First-principles data

At the r2SCAN level, Pt6Cu5In (space group C2/m) shows a bulk elastic modulus of 207 GPa. According to r2SCAN+rVV10, Tl2Cd5Se8 (space group I-4m2) has a calculated density of 6.13 g/cm^3, an energy relative to the most stable decomposition products of 30 meV/atom and a cohesive energy (E_coh) of 2.75 eV/atom. According to HSE06, Be7HgSi8As4P12 (space group P1) has a calculated band gap with SOC of 1.41 eV, a calculated density of 3.40 g/cm^3 and an energy relative to the most stable decomposition products of 37 meV/atom. At the r2SCAN+rVV10 level, Cu3Mn3Te8 (space group R-3m) shows a calculated density of 6.59 g/cm^3, an energy relative to the most stable decomposition products of 30 meV/atom, a cohesive energy (E_coh) of 3.32 eV/atom and an electronic density of states at the Fermi level N(EF) of 0.56 per eV per atom. According to HSE06, CuHg2GaSe4 (space group I-4) has a calculated lowest direct bandgap of 0.48 eV and a calculated band gap with SOC of 0.39 eV. At the r2SCAN level, tetragonal Rh2MnSb shows a magnetic moment per atom of 1.12 Bohr magnetons per atom. According to r2SCAN, BaCaSn(101) surface (space group Pnma) has a γ_surf of 0.57 J/m^2. According to r2SCAN+U, Dy2MnSbO7 (space group Imma) (remark: 4f moments left out; the magnetic order is undecided) has a magnetic moment per atom of 0.00 Bohr magnetons per atom.